normal Si-O bond near the interface of a-SiO2 on beta-Ga2O3(-201), 1.7 Å into the amorphous SiO2 from interface 1, total charge 0, reaction: Si-O + a free H atom → Si• + H-O
functional: HSE06
remark: one path at one site in one model; the bonds that change differ from those named; an end point may not be fully relaxed; a higher saddle may be missing; more than one step, with one saddle converged; not checked against measurements
transition-state energy with respect to the separated neutral site and free H atom: 1.18 eV

MgO [Fm-3m], Ti on Mg's site next to a vacancy of Mg, charge +1, spin 1/2, about Cs symmetry, nucleus: O with 6 Mg at 2.08 to 2.15 Å, 2.96 Å from the atom with the most spin
functional: PBEsol on HSE06 geometries
remark: HSE06, which gave the structure, may spread the hole too far
¹⁷O A_iso: -0.52 MHz
uniaxial hyperfine constant b of the oxygen-17 nucleus (A∥ = a + 2b): -4.33 MHz
electric quadrupole interaction constant eQV_zz/h of O-17: -0.60 MHz
atomic spin population (Voronoi partitioning): 0.026 electrons

the gas-phase dissociation InCl2(iPr-amd) → InCl(iPr-amd) + Cl, iPr-amd: N,N'-diisopropylacetamidinato
functional: r²SCAN-D4//ωB97X-D3(BJ)
remark: not checked against measurements
bond cleavage energy at 0 K: 4.01 eV

added carbon atom in amorphous Ru72B28, mean across supercells
functional: r²SCAN on a learned potential's geometries
remark: a learned potential made the glass; too high, as those sites weren't relaxed in DFT
median of E_site − E_min over the other sites: 1.68 eV

OH-terminated α-Al2O3(0001) with 15.3 bridging OH nm⁻², band of the rock of CH3 bonded to Al (the 2nd highest in wavenumber of 3 such; 4 modes per cell) at the reacting site after the step O-SiMe3* + Al2Me6 → O-Al2Me5* + SiMe4 (earlier: SiMe3(NMe2) binds at O-H and loses NMe2 as HNMe2), cell covering 1.4 square nanometres
functional: rev-vdW-DF2
remark: such values missed their lab check in r2SCAN+rVV10; the product may have lower forms
mean harmonic wavenumber weighted by IR intensity: 721 cm⁻¹

F/Si(100)-(2×1) with F-Si-Si-F dimers, etch step (*Si)2(*SiF)SiF + CF3(g) → (*Si)(*SiF)SiF(CF3) + *Si• (CF3• breaking the Si-Si back bond), computational cell spanning 1.18 nm² in the surface plane
functional: r²SCAN+rVV10
remark: its k-points omit Γ, so the gap may be too wide
highest occupied orbital energy of the initial slab on the absolute vacuum scale: -6.77 eV
slab conduction band minimum (CBM) including surface states, relative to vacuum, before reaction: -5.34 eV

diffusion of the interstitial N along the Σ5 (310)[001] symmetric tilt grain boundary in θ-CuAl2
functional: r2SCAN
remark: not checked against measurements
migration energy along [001]: 1.33 eV
migration energy along [1-30]: 2.59 eV
lowest activation energy for migration along the boundary minus that in the bulk: -0.44 eV
migration barrier in the easiest direction minus the bulk's, plus the segregation energy: -0.60 eV

SiO2 on pseudomorphic Si0.75Ge0.25(110) with the in-plane lattice constant of Si, Si dangling bond (backed by three Si, a centre of the Pb family) with added NH2 near the interface, Si0.75Ge0.25 side of interface 2, d = 0.8 Å
functional: r2SCAN
remark: one site in one model; shallow levels aren't counted; a lower structure may be missing; its depth differs with its charge
thermodynamically stable charge state for all Fermi levels in the Si0.75Ge0.25 gap: 0.00 e

interstitial C near the interface of SiO2 on the polar faces of 4H-SiC (model 3), 3.6 Å into the 4H-SiC from interface 2, the C face, (000-1), of 4H-SiC against SiO2, bonded to 1 C + 3 Si at charge +2, bonded to 1 C + 3 Si at charge -2
functional: TASK
remark: one site in one model; includes a wider rearrangement of the stack; not converged with the cell's size; its depth differs with its charge; the same calculation in HSE06 missed its lab check
Hubbard U of the defect level, U_eff, with q = -1 as the middle charge state: 0.71 eV

amorphous InGaZnO4 of low density (4.75 g/cm³), O atom (neighbours Ga at 1.81 Å (which has 4 O), Ga at 1.85 Å (4 O), Zn at 1.96 Å (4 O)), defect-free, quenched sample 5, 1 eV broadening, energy scale calibrated to ZnO's measured peak
functional: LAK with a full core hole on r²SCAN geometries
remark: not checked against measurements; a learned potential made the glass
σ_peak of the O K-edge absorption (single peak): 1.16 Mb

AlF2(a) → AlF(a) + F(a) on the Pt(111) facet
functional: optB88-vdW//rev-vdW-DF2
remark: the same calculation in rev-vdW-DF2 missed its lab check
forward activation barrier from the adsorbed reactant: 1.70 eV

amorphous 1:1:2 indium-gallium-zinc oxide, O atom (bonded to 1 In, 1 Ga and 2 Zn; 3.68 Å from the defect) at an O vacancy holding two H (charge +2; as one H on metal and a hydroxyl; the missing O was bonded to 1 Ga and 2 Zn; nearest metals Ga at 1.9 Å, Zn at 2.0 Å, Zn at 2.5 Å, Ga at 3.3 Å and Zn at 3.4 Å)
functional: r2SCAN
remark: not checked against measurements; a learned potential made the glass; without the cell's charged background, about 0.2 eV higher per unit of positive charge; with the core hole its sign may differ
initial-state oxygen 1s core-electron binding energy minus its mean value in the film without defects: -0.28 eV
O 1s binding energy shift in the initial-state approximation, relative to the same atom without the defect: 0.04 eV

amorphous In-Ga-Zn oxide (In:Ga:Zn = 3:1:2), O atom (neighbours Ga at 1.83 Å (which has 4 O), Zn at 1.90 Å (4 O), In at 2.15 Å (5 O); 3.08 Å from the defect) at interstitial H (charge -1; as H on metal; nearest metals Zn at 1.6 Å, Zn at 1.8 Å, Zn at 3.0 Å, Zn at 3.6 Å and Ga at 3.7 Å)
functional: LAK ΔSCF on r²SCAN geometries
remark: not checked against measurements; a learned potential made the glass; usually not the lowest form at this charge; includes a lasting rearrangement of the glass; without the cell's charged background, about 0.2 eV higher per unit of positive charge
O 1s BE shift vs. mean O BE of the defect-free film: 0.23 eV

[WO2(C2H3O2)(OH)2(H2O)]⁻ + C2H4O2 = [WO2(C2H3O2)2(OH)(H2O)]⁻ + H2O (aqueous), ligand, in any protonation state: acetate
functional: ωB97M-V/SMD//B3LYP-D4 with no outer waters
remark: not checked against measurements, and ωB97M-V/SMD's mean absolute error on binding constants is 9.3 log units
log Keq at 25 °C: -1.3
standard reaction free energy ΔG° at 25 °C: 7.4 kJ/mol

initially clean Ru(10-10) after adsorption of 17.4 F atoms per nm², reaction HF(g) → F(surface) + 1/2 H2(g), simulation cell with a 0.92 nm² cross-section parallel to the surface
functional: RPBE//r²SCAN+rVV10
remark: r2SCAN+rVV10 missed its lab check; a rebuilt layer, which a real surface needn't reach; its electronic state is in doubt; r2SCAN+rVV10's magnetism here may be an artefact
ΔEr averaged over coverage from 0 to this value: 0.28 eV

CH3NCH2/RhSi(011) (MnP-type, b < a < c setting, Si-terminated) with 12.6 Si/nm² preadsorbed, 1.58 nm² of surface per periodic cell
functional: rev-vdW-DF2
remark: this method missed its lab check on clean surfaces; the surface itself rearranges; the search may have missed a lower arrangement of the layer
surface binding energy of the adsorbate, Eb (negative if bound): -2.18 eV
adsorption energy relative to that on the clean surface (positive = destabilized): -0.70 eV